First-principles data

TaNbP2 [Imm2], -0.5% uniaxial strain along [010] by PBEsol -> ΔE vs. the undeformed cell 0.350 meV atom⁻¹, uniaxial stress (tension positive) -1.383 GPa
GaO₃Sc [P6₃/mmc], +1% uniaxial deformation along [0001] by MACE-MPA-0 (machine-learned potential) -> ΔE vs. the undeformed cell 0.558 meV atom⁻¹, uniaxial stress (tension positive) 1.565 GPa
Zn2SSe [P3m1], +1% biaxial strain in the (0001) plane, other dimensions held by Stillinger-Weber (force field) -> ΔE vs. the undeformed cell 2.311 meV atom⁻¹, mean in-plane stress σ∥ (positive = tensile) 1.720 GPa
ordered W₀.₅Mo₀.₅O₃ [P4mm], (001)-plane biaxial strain: +1.2% by PBE (remark: doubtful) -> ΔE vs. the undeformed cell 4.839 meV atom⁻¹